Computed values

* Al₅Y₃O₁₂ garnet, substitutional Ag on the Y site: r2SCAN meta-GGA (remark: this charge state isn't settled) Ag–O nearest-neighbour bond length for charge +1 2.28 angstrom, displacement of Ag from the lattice site in charge state +1 0.09 angstrom
* cubic Y₂O₃, substitutional Si on the Y site, charge 0, spin 1/2, on the Y site with 6 O at a mean 2.28 Å, about C1 symmetry, nucleus: O with 4 Y at 2.21 to 2.31 Å, 2.31 Å from the atom with the most spin: HSE06 hybrid DFT (remark: this charge is never the stable one) smallest-magnitude principal value of the ¹⁷O hyperfine tensor -8.89 MHz, ¹⁷O principal hyperfine coupling constant (middle by magnitude) -9.10 MHz, principal component of A(¹⁷O) with the largest absolute value -14.4 MHz, core spin-polarisation contribution to A_iso(¹⁷O) 1.02 MHz
* amorphous In-Ga-Zn oxide (In:Ga:Zn = 2:3:1), Zn atom (bonded to 5 O at 1.93 to 2.20 Å), defect-free, quenched sample 5: HSE06 on r2SCAN geometries (remark: such values missed their lab check; a learned potential made the glass) ⁶⁷Zn quadrupole coupling C_Q (eQV_zz/h) -22.0 MHz
* InAlP2 (P-4m2) with C on 12.5% of the Al sites (1.4×10²¹ cm⁻³), ordered alloy, periodic array of neutral dopants, at the undoped r2SCAN lattice, site symmetry m, no spin-orbit coupling: TASK on r2SCAN geometries (remark: not checked against measurements; another form is close in energy, and other methods may prefer it; the valence band edge is ill-defined) theoretical second-lowest minority-spin in-gap impurity band, mean energy above the VBM 1.71 eV, theoretical bottom of the second-lowest minority-spin impurity band in the gap above the valence band edge 1.58 eV, theoretical top of the second-lowest minority-spin impurity band in the gap above the valence band edge 1.79 eV, band filling of the second-lowest minority-channel impurity band inside the gap 0.0 %, C character of the second-lowest minority-spin in-gap impurity band 34 %, percentage of the second-lowest-energy minority-spin dopant-induced gap band residing on atoms next to carbon 21 %